First-principles data

At the HISS level, a Si vacancy near the interface of HfO2/SiO2 on Si0.75Ge0.25(001) strained to Si (7.3 Å into the Si0.75Ge0.25 from interface 1, the upper (001) face of Si0.75Ge0.25 against SiO2, at a site bonded to 2 Ge + 2 Si) (remark: one site in one model; one charge is only metastable; a nearby site is lower; a lower state of another sort isn't counted; not converged with the cell's size; the same calculation in HSE06 missed its lab check) shows a thermodynamic charge-state transition energy (+2/+1) from the valence band top of Si0.75Ge0.25 of -0.25 eV.

At the DFT (r2SCAN) level, a Si vacancy near the SiO2/Si0.75Ge0.25(001) interface (Si0.75Ge0.25 strained to Si) (at a depth of 0.6 Å in the Si0.75Ge0.25 from interface 2, with 2 O + 2 Si as nearest neighbors) (remark: one site in one model; one charge is only metastable; includes a wider rearrangement of the stack; not converged with the cell's size; the same calculation in HSE06 missed its lab check) shows a thermodynamic charge-state transition energy (+1/0) from the valence band top of Si0.75Ge0.25 of -0.26 eV, a thermodynamic charge-state transition energy (0/-1) from the valence band top of Si0.75Ge0.25 of 1.29 eV and a thermodynamic charge-state transition energy (0/-2) from the valence band top of Si0.75Ge0.25 of 0.88 eV.